First-principles data

## reaction Ru(EtCp)(dmpd)* + O* → Ru(cyclo[C(CH2CH3)CCHCHCH])(dmpd)* + OH* on Ru(10-15) precovered with 5.9 O per nm², 1.69 nm² cell, dmpd: 2,4-dimethylpentadienyl
RPBE//rev-vdW-DF2 results
remark: the barrier may be far too high, as the path may not begin at the reactant's lowest pose; the layer rearranges into a higher form than its reference, and a lower one may exist; the search may have missed a lower arrangement of the layer; the clean surface was searched harder than the layer; the clean surface's cell may differ in width; it binds differently on the clean surface
change in apparent activation energy relative to the clean surface, both measured from the gas phase: 2.26 eV

## reaction Ir(C2H4)2(acac)* → Ir(C2H4)(acac)* + C2H4* on Ir(111) precovered with 15.5 Zn per nm², 1.61 nm² cell, acac: acetylacetonate
r2SCAN+rVV10//rev-vdW-DF2 results
remark: the same calculation in rev-vdW-DF2 missed its lab check on clean surfaces' barriers; it binds differently on the clean surface; the clean surface's value is doubtful
change in apparent activation energy relative to the clean surface, both measured from the gas phase: 2.37 eV

## reaction Rh(cod)(Cp)* → Rh(cyclo[CH2CH2CHCHCH2CHCHCH])(Cp)* + H* on Rh(211) precovered with 7.9 NH per nm², 1.78 nm² cell, cod: 1,5-cyclooctadiene
optB88-vdW//rev-vdW-DF2 results
remark: the same calculation in rev-vdW-DF2 missed its lab check on clean surfaces' barriers; it binds differently on the clean surface
change in apparent activation energy relative to the clean surface, both measured from the gas phase: 2.63 eV

## *CH$_3$OH → *CH$_2$OH + *H on N(CH$_3$)$_2$*-precovered Mo(110), 4.5 N(CH$_3$)$_2$* nm⁻², 1.12 nm² cell
RPBE//rev-vdW-DF2 results
remark: the layer rearranges into a higher form than its reference, and a lower one may exist; it binds differently on the clean surface
change in apparent activation energy relative to the clean surface, both measured from the gas phase: 0.65 eV